{"formula": "thermal ALD cycle RhH(PF₃)₄/purge/O₂/purge/NH₃/purge for Rh growth on Rh(111)", "case": "doses: 10 Pa for 2 s then 100 Pa for 10 s then 100 Pa for 10 s, with 5 s purges", "xc": "a mean-field microkinetic model on r2SCAN+rVV10//rev-vdW-DF2 (worse than guessing on published processes)", "remark": "this model missed its lab check; the slab's lower magnetic state isn't used; unlimited, CVD-like growth from an endless supply of gas, with solid Rh2P favoured", "net Rh growth per cycle at 100 °C [atoms/nm²]": 3.2}